r²SCAN shifted to the HSE06 gap predicts that TlPd(SO$_{4}$)$_{2}$ (P$\bar{1}$, no. 2) has a long-wavelength index of refraction of 2.01, an optical dielectric constant of 4.03, a RI at 589 nm of 2.16, an optical anisotropy Δn in the long-wavelength limit of 0.135, a birefringence at 589 nm of 0.169 and a direct optical absorption onset E$_{onset}$ at 1 μm⁻¹ of 2.44 eV. r²SCAN shifted to the HSE06 gap + spin-orbit coupling gives Ca$_{2}$BiSbO$_{6}$ (R$\bar{3}$, no. 148) a direct optical absorption onset E$_{onset}$ at 1 μm⁻¹ of 3.90 eV, a theoretical blueshift of the absorption onset from the bandgap of 0.47 eV, a direct optical absorption onset E$_{onset}$ at 10 μm⁻¹ of 3.90 eV, a coefficient of direct absorption for 589 nm light of 0.00 per μm and an ideal solar cell efficiency for a 0.5 μm thick absorber with direct absorption only of 0.1 %.